Computed values

- orthorhombic GeS (Cmcm, no. 63): vdW-DF-C09 DOS within ~0.2 eV of E_F 0.090 states/eV per atom
- YCu4Al (F-43m), on the lattice of ScCu4Al: MS-B86bl DOS within ~0.2 eV of E_F 0.139 states/eV per atom
- CeCuOS (P4/nmm): PBEsol+SOC DOS within ~0.2 eV of E_F 1.494 states/eV per atom, maximum site-projected spin moment 0.801 Bohr magnetons, maximum absolute site-resolved orbital moment m_orb 0.727 Bohr magnetons
- cubic ZrCo3B (Pm-3m, no. 221), on the lattice of ZrRh3B: r²SCAN DOS within ~0.2 eV of E_F 0.371 states/eV per atom, spin polarization near the Fermi level 18.78 %, maximum site-projected spin moment 1.594 Bohr magnetons
- orthorhombic ordered Ge0.5Si2.5C (Amm2, no. 38), at 4.5 GPa: r²SCAN DOS within ~0.2 eV of E_F 0.075 states/eV per atom
- trigonal RuIr2 (P-3m1, no. 164): SCAN+rVV10 DOS within ~0.2 eV of E_F 0.799 states/eV per atom, avg. Fermi velocity v_F 7.115 10⁵ m/s
- monoclinic Sn5GeSi3C (Cm, no. 8), -4.5% biaxial strain in the (001) plane, other dimensions held: rVV10 DOS within ~0.2 eV of E_F 0.063 states/eV per atom
- Ba4SiP (P4/mmm): PBEsol DOS within ~0.2 eV of E_F 0.753 states/eV per atom, G_Hill 10.06 GPa, polycrystalline Young's modulus (Hill) 26.91 GPa, C11 41.44 GPa, C12 27.39 GPa, C13 13.87 GPa